Crystal, Space group, System, Method, Remark, Result
tetragonal BiOBr, P4/nmm, "neutral Bi vacancy, 24-atom cell, from the pure elements", rVV10, -, energy of formation 6.63 eV
BaSrTiPbO6, "Pmm2, No. 25", -, DFT-PBE, -, formation energy from the elements -2.39 eV per atom
In4P3Sb, "I-42m, No. 121", "neutral H at an interstitial site, 32-atom supercell, elemental reference states", MACE-MPA-0 (machine-learned potential), -, energy of formation 0.88 eV
InAl2P2As, "P3m1, No. 156", "neutral As vacancy, 24-atom host supercell", PBEsol+D3(BJ), "doubtful: the moment doesn't fit the electron count, so bands are partly filled on this k-mesh", total spin magnetic moment of the cell 0.778 μB; highest spin magnetic moment among all atomic sites 0.055 μB